{"formula": "NaAg₂PS₄", "sg": "I-42m, tetragonal", "xc": "r²SCAN + SOC", "r2SCAN+SOC band gap [eV]": 2.03}